Ba2Cd2Au4ZnHg (space group C222)
functional: PET-MAD-S 1.6 (machine-learned potential)
remark: without LO-TO splitting
ω_max(Γ): 139 cm^-1

Mg4LaY (space group F-43m), (110) in-plane biaxial strain of -1.5%
functional: PET-MAD-S 1.6 (machine-learned potential)
remark: without LO-TO splitting
ω_max(Γ): 328 cm^-1

Pb4SnTe5 (space group Immm)
functional: DFT (PBEsol)
remark: without LO-TO splitting
ω_max(Γ): 115 cm^-1

Rb2PtSe2 (space group Immm), +3.6% (100) biaxial strain, out-of-plane dimension fixed
functional: r2SCAN meta-GGA
total (electronic + ionic) dielectric constant: 9.9

Li2GeSSe2 (space group Cmc21)
functional: r2SCAN meta-GGA
softest optical mode frequency at q = 0 (negative if unstable): 55.66 cm^-1

Ra2TlTaO6 (space group Fm-3m)
functional: DD-r2SCANH
calculated bandgap energy: 4.21 eV

ZrNiSb (space group P63mc)
functional: HSE06 hybrid DFT
remark: doubtful: it includes the strain energy of another functional's geometry
formation energy from the elements: -0.76 eV/atom

AlTiPt6 (space group P4/mmm)
functional: HSE06 hybrid DFT
volume: 14.8 Å³/atom

rocksalt zirconium carbide (space group Fm-3m), +3% (110) biaxial strain, out-of-plane dimension fixed
functional: PET-OMAD-S (machine-learned potential)
softest optical mode frequency at q = 0 (negative if unstable): 318.6 cm^-1

HfAs (space group R3m)
functional: OFR2
remark: doubtful
mean carrier speed at the Fermi energy: 3.464 10⁵ m/s

MoHfTaC3 (space group Imm2)
functional: PET-OMAD-S (machine-learned potential)
polycrystalline shear modulus in the Voigt-Reuss-Hill approximation: 131.5 GPa
E_Hill: 341.9 GPa
Poisson's ratio (Voigt–Reuss–Hill average): 0.300
polycrystalline P-wave velocity: 6.117 km s⁻¹
polycrystalline shear wave velocity: 3.269 km s⁻¹
Θ_D (elastic): 488.0 K

CaNi4S4O4 (space group C2/m)
functional: DFT (PBEsol)
polycrystalline shear wave velocity: 2.750 km s⁻¹
Θ_D (elastic): 389.3 K